Simulation summary

Formula	Method	Energy at the lower step edge relative to the terrace [eV]
single Co adatom at an A-type step on Co(0001)	RPBE	-0.675
adsorbed Ag monomer at a type-B step (triangular microfacet) on Cu(111)	r2SCAN+rVV10	-0.568